Calculated properties

| Compound | Symmetry | Case | Theory | Density of states within about 0.2 eV of the Fermi level [states/eV per atom] |
|---|---|---|---|---|
| Hf2Nb3MoC4 | P3m1 | lattice fixed to that of Ti2Nb3MoC4 | PBEsol | 0.635 |